Calculated properties

Ti₂VC₂ [C2/m, no. 12]
functional: r2SCAN meta-GGA
calculated density: 4.90 g cm⁻³
formation energy with respect to competing phases: 74 meV/atom
crystal binding energy relative to isolated atoms: 6.62 eV atom⁻¹
D(EF): 0.48 per eV per atom

ScPtCu [Cmcm, no. 63]
functional: r2SCAN meta-GGA
calculated density: 10.26 g cm⁻³
formation energy with respect to competing phases: 15 meV/atom
crystal binding energy relative to isolated atoms: 5.40 eV atom⁻¹
D(EF): 0.59 per eV per atom